Computed values

At the B3LYP-D4/C-PCM with no outer waters level, aqueous-phase [Ni(H2O2)(O2)(H2O)4]+ (octahedral, quartet, ligand bound by 1 O and 1 OH, protonated at O and coordinated O; ligand, in any protonation state: peroxide) (remark: a ligand is largely a radical, so the oxidation state is only formal) shows an O–H distance for the bond involving the most positive hydrogen atom of 0.975 Å, a zero-point energy of 348.3 kJ/mol and a CN of Ni of 6.
According to B3LYP-D4/C-PCM with no outer waters, aqueous [Pt(NH2OH)(OH)(H2O)2]⁺ (square planar, singlet, ligand bound by 1 amine N, protonated at O on N; ligand, in any protonation state: hydroxylamine) has an O–H distance for the bond involving the most positive hydrogen atom of 0.974 Å, a zero-point energy of 285.4 kJ/mol and a CN of Pt of 4.
According to B3LYP-D4/C-PCM with no outer waters, the aqueous [Ce(C7H5O2)(H2O)7]²⁺ ion (capped square antiprismatic, doublet, ligand bound by 2 carboxyl O; ligand, in any protonation state: benzoate) has an O–H distance for the bond involving the most positive hydrogen atom of 0.971 Å, a zero-point energy of 709.3 kJ/mol and a CN of Ce of 9.
According to B3LYP-D4/C-PCM with no outer waters, aqueous-phase [Hf(C2H3O2)(OH)2(H2O)4]+ (distorted dodecahedral, singlet, ligand bound by 2 carboxyl O; ligand, in any protonation state: acetate) has an O–H distance for the bond involving the most positive hydrogen atom of 0.971 Å, a zero-point energy of 460.0 kJ/mol and a CN of Hf of 8.
At the B3LYP-D4/C-PCM with no outer waters level, the aqueous [Sb(C2H4NO2)(OH)5]⁻ ion (octahedral, singlet, ligand bound by 1 amine N; ligand, in any protonation state: glycinate) shows an O–H distance for the bond involving the most positive hydrogen atom of 0.971 Å, a zero-point energy of 359.7 kJ/mol and a CN of Sb of 6.
According to B3LYP-D4/C-PCM with no outer waters, [Ga(C2H3O2)3(H2O)3] in water (octahedral, singlet, ligand bound by 3 carboxyl O; ligand, in any protonation state: acetate) has an O–H distance for the bond involving the most positive hydrogen atom of 0.972 Å, a zero-point energy of 600.4 kJ/mol and a CN of Ga of 6.
At the B3LYP-D4/C-PCM with no outer waters level, aqueous [Co(C10H12N2O8)(OH)]³⁻ (distorted octahedral, quartet, ligand bound by 2 amine N and 3 carboxyl O; ligand, in any protonation state: ethylenediaminetetraacetate) shows an O–H distance for the bond involving the most positive hydrogen atom of 0.967 Å, a zero-point energy of 653.2 kJ/mol and a CN of Co of 6.
According to B3LYP-D4/C-PCM with no outer waters, the aqueous [MoOF(OH)3(H2O)]⁻ ion (distorted octahedral, doublet) has an O–H distance for the bond involving the most positive hydrogen atom of 0.970 Å, a zero-point energy of 177.5 kJ/mol and a CN of Mo of 6.
According to B3LYP-D4/C-PCM with no outer waters, the aqueous [Al(C9H6NO)(H2O)4]²⁺ ion (octahedral, singlet, ligand bound by 1 phenolic O and 1 ring N; ligand, in any protonation state: 8-hydroxyquinolinate) has an O–H distance for the bond involving the most positive hydrogen atom of 0.973 Å, a zero-point energy of 612.1 kJ/mol and a CN of Al of 6.
According to B3LYP-D4/C-PCM with no outer waters, aqueous [ScCl(H2O)5]²⁺ (octahedral, singlet) has an O–H distance for the bond involving the most positive hydrogen atom of 0.971 Å, a zero-point energy of 316.5 kJ/mol and a CN of Sc of 6.
At the B3LYP-D4/C-PCM with no outer waters level, the [Cr(C3H4N2)2(H2O)4]3+ cation in aqueous media (octahedral, quartet, ligand bound by 2 ring N, protonated at ring N ×2; ligand, in any protonation state: imidazole) shows an O–H distance for the bond involving the most positive hydrogen atom of 0.974 Å, a zero-point energy of 655.3 kJ/mol and a CN of Cr of 6.
At the B3LYP-D4/C-PCM with no outer waters level, aqueous [Pb(C2H3O2)(OH)(H2O)] (roughly seesaw, singlet, ligand bound by 2 carboxyl O; ligand, in any protonation state: acetate) shows an O–H distance for the bond involving the most positive hydrogen atom of 0.971 Å, a zero-point energy of 222.2 kJ/mol and a CN of Pb of 4.